DFT results

## Bi2AlGaO6 (space group R3)
LDA results
electron band mass: 0.49 m_e

## BiNaS2 (space group R-3m, No. 166)
PBEsol results
electron band mass: 0.23 m_e

## AlLa2O6Sc (space group C2/m, No. 12)
LDA results
electron band mass: 0.85 m_e

## Ba2O9SrZr3 (space group Cmmm, No. 65)
PBE results
electron band mass: 0.49 m_e

## Al2Ga5InSe8 (space group P3m1, No. 156), +3% biaxial strain in the (0001) plane
r2SCAN+D3(BJ) results
electron band mass: 0.13 m_e

## Ruddlesden-Popper O4SnSr2 (space group I4/mmm, No. 139), +0.8% biaxial strain in the (110) plane
r2SCAN results
electron band mass: 0.36 m_e

## SnSSe, sheet
PBEsol results
remark: doubtful
electron band mass: 0.33 m_e

## Al2GaP3 (space group I-4m2, No. 119), -1% biaxial strain in the (100) plane
rSCAN results
electron band mass: 0.34 m_e

## ZrHfO4 (space group I41/a)
LDA results
electron band mass: 0.77 m_e

## BiNbO6Sn2 (space group Pmm2, No. 25)
LDA results
electron band mass: 0.56 m_e

## AuC2N2Na (space group R-3, No. 148), at 5 GPa
PBEsol results
electron band mass: 0.04 m_e

## GaNbO4 (space group P21/c, No. 14)
PBEsol results
remark: doubtful
electron band mass: 1.21 m_e

## Cu2GaInO4 (space group P-3m1, No. 164), -2% uniaxial strain along [0001]
PBEsol results
electron band mass: 0.50 m_e

## layered LiNbO2, -2% biaxial strain in the (11-20) plane
optB88-vdW results
electron band mass: 1.27 m_e

## Nb2O8ScY (space group P2, No. 3), +0.75% biaxial strain in the (001) plane
PBEsol results
electron band mass: 2.37 m_e

## GeO2Pb (space group P4/nmm, No. 129)
LDA results
electron band mass: 0.36 m_e